Computed values

| Compound | Space group | System | Functional | Remark | Result | experiment |
|---|---|---|---|---|---|---|
| Ag2GeCl6 | P-31m, no. 162 | - | HSE06 | - | calculated least direct gap 1.82 eV; calculated band gap with spin-orbit coupling 1.18 eV | - |
| ThMg2SiN4 | P3121, no. 152 | - | DD-RSH-CAM with spin-orbit coupling | - | calculated band gap 3.91 eV | - |
| magnesium tungsten oxide MgWO4 | C2/m, no. 12 | - | r²SCAN+U | - | shear modulus 25 GPa; Young's modulus 70 GPa | - |
| Cs-Li-Bi compound Cs2LiBi | P63/mmc, no. 194 | temperature: 600, bands: hse06, carriers: holes, doping: 19 | AMSET without the carriers' screening of phonons (r²SCAN's bands fitted to HSE06's, with spin-orbit coupling) | - | mobility of holes at 600 K by AMSET 9 cm²/(V s); mobility of holes at 600 K by AMSET along the second-best axis 12 cm²/(V s); share of polar phonons in the pure crystal's scattering of holes at 600 K 97 %; rate at which polar phonons scatter holes in the pure crystal at 600 K 236.0 per ps; mobility with 10¹⁹ holes per cm³ at 600 K by AMSET 8 cm²/(V s); conductivity with 10¹⁹ holes per cm³ at 600 K by AMSET 14 S/cm | - |
| lithium tungsten oxide Li3W2O7 | Cmc21, no. 36 | (100) facet | r²SCAN+rVV10 | - | surface energy 0.76 J/m2 | - |
| Tb-Al compound Tb3Al | P63/mmc, no. 194 | - | r²SCAN | 4f moments left out; the magnetic order is undecided | largest atomic moment 0.17 μB; magnetisation 0.08 T; size of the spin polarisation at Fermi level 0.00 % | - |
| CuAu-type In0.5Ga0.5As | - | temperature: 300 | r²SCAN+rVV10 | - | lattice thermal conductivity in its best direction at 300 K by the Boltzmann equation in r2SCAN 21.39 W/(m K); mean lattice thermal conductivity with one isotope of each element at 300 K by the Boltzmann equation in r2SCAN 20.57 W/(m K); share of the heat-carrying phonons' scattering that is by four-phonon collisions at 300 K by the Boltzmann equation in r2SCAN 12.8 %; free path beyond which half of the heat is carried at 300 K by the Boltzmann equation in r2SCAN 218.2 nm; lattice thermal conductivity along a at 300 K by the Boltzmann equation in r2SCAN 21.39 W/(m K); lattice thermal conductivity along b at 300 K by the Boltzmann equation in r2SCAN 21.39 W/(m K) | In0.5Ga0.5As (alloy, F-43m): thermal conductivity = 0.05 W/(cm K), or 5 W/(m K) (polycrystal, lattice part, minimum of the alloy series) |
| Ta4LaCa3C2N6 | R-3m, no. 166 | - | r²SCAN, from the optical spectrum | - | plasma energy of the free electrons 4.15 eV | - |
| FeCo6Si3 | P21/m | - | G₀W₀@PBEsol | - | lifetime of electrons at 2 eV by G0W0 from PBEsol 3.5 fs; inelastic mean free path of electrons at 2 eV by G0W0 from PBEsol 1.6 nm; inelastic mean free path of electrons at 5 eV by G0W0 from PBEsol 0.9 nm; lifetime of holes at 2 eV by G0W0 from PBEsol 3.4 fs; inelastic mean free path of holes at 2 eV by G0W0 from PBEsol 0.3 nm; ratio of majority to minority electrons' paths at 2 eV by G0W0 from PBEsol 5.4 | - |
| Th-Rh-Sn compound ThRhSn | P-62m, no. 189 | (11-21) facet | r²SCAN+rVV10 | - | surface energy 1.45 J/m2 | - |
| Nb3TeIBr3Cl3 | P3m1, no. 156 | - | r²SCAN+rVV10 | - | bulk modulus 25 GPa | - |
| hafnium vanadium tungsten oxide Hf2V2WO12 | Pbcn, no. 60 | - | r²SCAN | - | bulk modulus 49 GPa | - |
| TiV2O7 | C2 | - | r²SCAN+U | - | volume 12.0 Å³/atom | - |
| ScYO2Se | P3m1, no. 156 | temperature: 300 | HSE06 | - | lattice thermal conductivity in its best direction at 300 K by the Boltzmann equation in HSE06 6.66 W/(m K); mean lattice thermal conductivity with one isotope of each element at 300 K by the Boltzmann equation in HSE06 6.62 W/(m K); share of the heat-carrying phonons' scattering that is by four-phonon collisions at 300 K by the Boltzmann equation in HSE06 5.7 %; free path beyond which half of the heat is carried at 300 K by the Boltzmann equation in HSE06 23.2 nm; lattice thermal conductivity along a at 300 K by the Boltzmann equation in HSE06 6.43 W/(m K); lattice thermal conductivity along b at 300 K by the Boltzmann equation in HSE06 6.43 W/(m K) | - |
| NbNF | P4/mmm, no. 123 | - | r²SCAN | - | volume 12.1 Å³/atom | - |
| LaSr2Ge3O9 | P-3m1, no. 164 | - | r²SCAN+rVV10 | - | magnetic moment 0.00 μB/atom | - |